{"formula": "Cd3SSe2", "sg": "P31m, trigonal", "case": "phosphorus replacing selenium (site 2 of 2), 1 in 12", "xc": "PBEsol", "substitution energy [eV]": 2.13}
{"formula": "Cd2SnO4", "sg": "Pbam", "case": "Cl substituting for O (5-fold site), 1 in 16", "xc": "SevenNet-0+D3(BJ) (machine-learned potential)", "substitution energy [eV]": 1.74}
{"formula": "L12-ordered PtFe3", "case": "titanium replacing platinum, 1 in 8", "xc": "PBEsol", "remark": "doubtful", "substitution energy [eV]": 0.02}
{"formula": "SnAlO3", "sg": "P-31m, trigonal", "case": "zinc replacing aluminum, 1 in 6", "xc": "LDA", "remark": "doubtful: it includes the strain energy of another functional's geometry", "substitution energy [eV]": 6.52}
{"formula": "InGa3P2As2", "sg": "Amm2", "case": "Sn substituting for As, 1 in 8", "xc": "PBEsol", "remark": "doubtful", "substitution energy [eV]": 1.54}
{"formula": "fergusonite YNbO4", "sg": "C2/c", "case": "Pb substituting for Y, 1 in 4", "xc": "PBEsol", "substitution energy [eV]": 7.91}
{"formula": "pyrite-type palladium diselenide", "case": "tungsten replacing palladium, 1 in 8", "xc": "PBEsol", "substitution energy [eV]": 0.29}
{"formula": "Zn3Cu2Hf3", "sg": "P-62m, hexagonal", "case": "cadmium replacing copper, 1 in 6", "xc": "HSE06", "remark": "doubtful: it includes the strain energy of another functional's geometry", "substitution energy [eV]": 0.87}
{"formula": "quartz (silicon dioxide)", "sg": "P3221, trigonal", "case": "beryllium replacing silicon, 1 in 9", "xc": "MACE-MPA-0 (machine-learned potential)", "remark": "doubtful", "substitution energy [eV]": 5.85}
{"formula": "Ga4Au2YCa", "sg": "Amm2, orthorhombic", "case": "zirconium replacing calcium, 1 in 4", "xc": "PET-OMAD-S (machine-learned potential)", "substitution energy [eV]": 0.44}
{"formula": "hafnium germanate", "sg": "C2/c, monoclinic", "case": "indium replacing hafnium, 1 in 4", "xc": "PET-OMat-S (machine-learned potential)", "substitution energy [eV]": 8.06}
{"formula": "discandium carbide", "sg": "P-3m1, trigonal", "case": "calcium replacing scandium, 1 in 18", "xc": "r²SCAN", "substitution energy [eV]": 1.30}
{"formula": "211 MAX phase AlNb2C", "case": "bromine replacing carbon, 1 in 8", "xc": "TM", "remark": "doubtful: it includes the strain energy of another functional's geometry", "substitution energy [eV]": 5.58}
{"formula": "HgCd3S3Se", "sg": "R3m, rhombohedral", "case": "bismuth replacing mercury, 1 in 4", "xc": "r²SCAN", "remark": "doubtful: two programs disagree under PBEsol", "substitution energy [eV]": 1.10}
{"formula": "wurtz-stannite CdAg2GeS4", "case": "arsenic replacing sulfur (site 2 of 3), 1 in 16", "xc": "r2SCAN+D3(BJ)-ATM", "remark": "doubtful: it includes the strain energy of another functional's geometry", "substitution energy [eV]": 1.73}
{"formula": "VPd3", "sg": "Pm-3m", "case": "Sr substituting for V, 1 in 8", "xc": "SevenNet-0 (machine-learned potential)", "substitution energy [eV]": -0.61}
{"formula": "In2ZnAu7Sb2", "sg": "Fmmm, orthorhombic", "case": "platinum replacing gold (6-fold site), 1 in 14", "xc": "PET-OMat-S (machine-learned potential)", "substitution energy [eV]": -0.69}
{"formula": "Zn3AuSr2", "sg": "Fmmm, orthorhombic", "case": "cadmium replacing zinc (site 2 of 2), 1 in 18", "xc": "PET-OMat-S (machine-learned potential)", "substitution energy [eV]": 0.00}
{"formula": "cubic rubidium cadmium trifluoride", "case": "gallium replacing cadmium, 1 in 7", "xc": "HSE06", "remark": "doubtful: it includes the strain energy of another functional's geometry", "substitution energy [eV]": 0.45}
{"formula": "MgAu6", "sg": "P4/mmm", "case": "Ag substituting for Au (8-fold site), 1 in 24", "xc": "PBEsol", "substitution energy [eV]": 0.05}
{"formula": "Pb3Sr5F", "sg": "Fmmm, orthorhombic", "case": "indium replacing lead (9-fold site), 1 in 12", "xc": "optB88-vdW", "remark": "doubtful: it includes the strain energy of another functional's geometry", "substitution energy [eV]": 0.43}
{"formula": "BiCuSe2", "sg": "Pnma, orthorhombic", "case": "tellurium replacing selenium (4-fold site), 1 in 16", "xc": "PBEsol", "substitution energy [eV]": 0.38}
{"formula": "SnZrHf2Se8", "sg": "P2/m, monoclinic", "case": "arsenic replacing selenium (site 3 of 4), 1 in 16", "xc": "SevenNet-l3i5+D3(BJ) (machine-learned potential)", "substitution energy [eV]": 1.19}
{"formula": "GaSiTe4", "sg": "I-4, tetragonal", "case": "bromine replacing tellurium, 1 in 20", "xc": "SevenNet-l3i5 (machine-learned potential)", "substitution energy [eV]": -0.87}